Simulation summary

Crystal; Space group; Case; Theory; Result
La3Cu4Sn4; Immm; -; DFT (r2SCAN); "mass density 7.55 g/cm³; E_compound − E_competing phases 6 meV per atom; E_coh 4.24 eV atom⁻¹; N(E_F) 0.25 per eV per atom"
Mo3B2S9; P-62m; -; r²SCAN+rVV10; formation energy from the elements -0.78 eV atom⁻¹
AlTi2TaN4; P6_3/mmc; (10-11) facet; DFT (PBEsol); E_surf 2.12 J/m²
Ni4Zn2AlGe; R-3m; -; DFT (r2SCAN); bulk modulus 167 GPa